[r²SCAN+U+rVV10] lithium iron chloride (LiFe2Cl6) (No. 5): Fe 3d electron count per atom (filled states) = 6.0, normalized first moment of the occupied Fe 3d projected density of states about the VBM = -4.83 eV, Cl 3p electron count per atom (filled states) = 5.6, normalized first moment of the occupied Cl 3p projected density of states about the VBM = -2.58 eV
[r²SCAN+U+rVV10] cesium yttrium manganese chloride (CsYMnCl6) (No. 149): spin splitting between the valence band edges = 1.06 eV, opposite-spin conduction band edge above the CBM = 0.05 eV